Simulation summary

Bi$_2$SrO$_6$ (P$\bar{3}$1m), lithium-for-strontium substitution (Li$_{\mathrm{Sr}}$) / DD-RSH-CAM / transition level ε(+3/0) measured from the VBM: 2.33 eV / transition level ε(+3/0) measured down from the CBM: 1.74 eV / transition level ε(0/−1) measured from the VBM: 2.67 eV / transition level ε(0/−1) measured down from the CBM: 1.40 eV